First-principles data

mBEEF run on CaLaCoGa [F-43m] (remark: not the ground state) finished: density of states within about 0.2 eV of the Fermi level = 0.654 states/eV per atom, mean Fermi velocity = 3.899 10⁵ m/s, spin polarisation near the Fermi level = 2.35 %, largest spin moment on one atom = 1.822 μB
GGA-PBEsol run on tetragonal Sn₂ZnZr [P4/mmm], under 1.5 GPa finished: density of states within about 0.2 eV of the Fermi level = 0.548 states/eV per atom, mean Fermi velocity = 6.619 10⁵ m/s
GGA-PBEsol run on MnRuNiAl [F-43m] finished: density of states within about 0.2 eV of the Fermi level = 0.665 states/eV per atom, mean Fermi velocity = 1.601 10⁵ m/s, spin polarisation near the Fermi level = 72.05 %, shear modulus (Hill average) = 98.22 GPa, Young's modulus (Hill average) = 254.1 GPa, elastic constant C11 = 286.9 GPa
BEEF-vdW run on SrCuGe2 [R-3m] finished: density of states within about 0.2 eV of the Fermi level = 0.344 states/eV per atom, mean Fermi velocity = 7.087 10⁵ m/s
HISS run on Heusler Co2MnGa [Fm-3m], +4.5% uniaxial strain along [111] finished: density of states within about 0.2 eV of the Fermi level = 0.228 states/eV per atom, spin polarisation near the Fermi level = -0.48 %, largest spin moment on one atom = 4.251 μB; vs observed: unstrained Co2MnGa (L21, Fm-3m): ordered moment = 3 μB (for Mn)
r²SCAN run on tetragonal HgLaSbO [P4/nmm], cell parameters taken from LaHgAsO finished: density of states within about 0.2 eV of the Fermi level = 0.039 states/eV per atom
r²SCAN run on rhombohedral SnCuCl₆ [R3̄] finished: density of states within about 0.2 eV of the Fermi level = 0.611 states/eV per atom, spin polarisation near the Fermi level = -100 %, largest spin moment on one atom = 0.552 μB
HISS run on orthorhombic MoVTi₂N₂ [Imm2] finished: density of states within about 0.2 eV of the Fermi level = 0.350 states/eV per atom
optB88-vdW run on trigonal copper gallium selenide [P3m1] finished: density of states within about 0.2 eV of the Fermi level = 0.195 states/eV per atom
TM run on L12 TiAl3 [Pm-3m], +3% shear strain between [110] and [001] finished: density of states within about 0.2 eV of the Fermi level = 0.580 states/eV per atom, mean Fermi velocity = 5.158 10⁵ m/s, energy relative to the unstrained cell = 4.109 meV/atom, shear stress = 2.829 GPa
r²SCAN run on orthorhombic Nb₂Hf₂CN₃ [Pmmm] finished: density of states within about 0.2 eV of the Fermi level = 0.367 states/eV per atom
r²SCAN run on tetragonal Cu₂LaMg₂ [I4/mmm], cell parameters taken from Mg₂LaPt₂ finished: density of states within about 0.2 eV of the Fermi level = 0.608 states/eV per atom, Drude plasma energy (mean over directions) = 5.404 eV, Drude plasma energy (in the basal plane) = 5.458 eV, Drude plasma energy (along c) = 5.293 eV, resistivity times mean free path, ρλ (mean over directions) = 10.82 10⁻¹⁶ Ω m², resistivity times mean free path, ρλ (in the basal plane) = 10.89 10⁻¹⁶ Ω m²
DFT-LDA run on monoclinic GeSSe [P2₁/m] finished: density of states within about 0.2 eV of the Fermi level = 0.125 states/eV per atom
HSE run on tetragonal Sn₃Ge₅ [P4̄m2] finished: density of states within about 0.2 eV of the Fermi level = 0.011 states/eV per atom
GGA-PBEsol run on MoPd3 [P63/mmc] finished: density of states within about 0.2 eV of the Fermi level = 0.898 states/eV per atom, shear modulus (Hill average) = 94.39 GPa, Young's modulus (Hill average) = 250.2 GPa, elastic constant C11 = 386.5 GPa, elastic constant C12 = 185.1 GPa, elastic constant C13 = 145.9 GPa
GGA-PBEsol run on CoCuIn3 [P3m1], +1% biaxial strain in the (11-20) plane finished: density of states within about 0.2 eV of the Fermi level = 0.382 states/eV per atom, Drude plasma energy (mean over directions) = 4.253 eV, resistivity times mean free path, ρλ (mean over directions) = 16.47 10⁻¹⁶ Ω m², energy relative to the unstrained cell = 1.940 meV/atom, mean in-plane stress, positive in tension = 1.707 GPa